{"compound": "TaNbRhAu", "space_group": "P4mm", "method": "r²SCAN", "interband ε_2 averaged over 800–2500 nm": 36}